Calculations on AlGa$_{2}$ScSe$_{6}$ in R3 with SCAN yield a calculated E$_{g}$ (direct) of 1.218 eV.
Calculations on GaAl2P3 in P3m1 with GGA-PBE yield an effective mass of electrons of 0.41 mₑ.
Calculations on B$_{4}$N$_{3}$P in P3m1 with r²SCAN yield a density of states within about 0.2 eV of the Fermi energy of 0.041 states/eV per atom.
With LDA, we obtain for MoS$_{4}$Sn in P$\bar{4}$m2 a lowest zone-center optical phonon frequency (negative if imaginary) of 81.20 1/cm.